DFT-HSE06 run on rhombohedral B7NAs6 (space group R3) finished: calculated Eg^dir = 3.239 eV
DFT-r2SCAN run on monoclinic Al5P2SbAs2 (space group C2) finished: average volume per atom = 23.0 Å3/atom
vdW-DF-cx run on rhombohedral MgCdZn3Se5 (space group R3m) finished: conduction-band effective mass = 0.10 m₀
PET-OMat-S (machine-learned potential) run on B2PAs (space group P-4m2), -1.5% biaxial strain in the (100) plane finished: energy difference ΔE with respect to the unstrained lattice = 6.577 meV per atom, average in-plane normal stress (+ tensile, − compressive) = -5.596 GPa